Simulation summary

NiTa2Cl12 [P-1, no. 2] (uniaxial [100] strain of -3.6%) was studied in LDA+U, where its maximum local spin moment equals 1.613 μ_B. Within r2SCAN, K2TaRuO6 [Fm-3m, no. 225] (remark: not the ground state) is found to have a cell volume per atom of 12 Å³ per atom. Hf3B2N [P-3m1, no. 164] (uniaxial [0001] strain of +2.4%) was studied in r2SCAN, where its average Poisson strain equals -0.578 %. Bi2TaNbO8 [P2/c, no. 13] was studied in r2SCAN, where its electron effective mass m* equals 0.51 m0. Within r2SCAN, La3LuNi4Sn2 [Amm2, no. 38] is found to have a cell volume per atom of 22 Å³ per atom. Within PBEsol, La3In4Ge2 [C2/m, no. 12] (biaxial ε_∥ = -3%, (001) plane) is found to have a cell volume per atom of 25 Å³ per atom. Zr2AuAg [Pmma, no. 51] was studied in MS-PBEl, where its average DOS within approximately ±0.2 eV of the Fermi level equals 0.539 states/eV per atom. lithium ruthenate [C2/m, no. 12] (ordering with C2 symmetry, 50% of pairs unlike) was studied in SOGGA11 (remark: doubtful: it includes the strain energy of another functional's geometry), where its ΔE relative to the Immm configuration equals -37.97 meV/atom.